We ran DFT-r2SCAN on the iron nickel boride FeNi2B3 (Cmcm, orthorhombic) and found that its theoretical density is 7.19 g/cm^3, its ΔE vs. competing phases is 4 meV per atom, its cohesive energy Ec is 5.68 eV/atom and its density of states at the Fermi level is 0.30 per eV per atom.
When the Ni-Hg-In compound Ni2HgIn (Fm-3m, cubic) is calculated with DFT-PBEsol, the theoretical density is 12.15 g/cm^3, the ΔE vs. competing phases is 98 meV per atom and the density of states at the Fermi level is 0.53 per eV per atom.
When the Fe-Pt compound Fe3Pt2 (I4/mmm, tetragonal) is calculated with DFT-r2SCAN, the theoretical density is 13.58 g/cm^3, the ΔE vs. competing phases is 26 meV per atom, the cohesive energy Ec is 5.33 eV/atom and the density of states at the Fermi level is 0.55 per eV per atom.
When the tin tantalum oxide SnTa2O6 (P4, tetragonal) is calculated with DFT-r2SCAN, the theoretical density is 7.55 g/cm^3, the ΔE vs. competing phases is 44 meV per atom and the cohesive energy Ec is 6.72 eV/atom.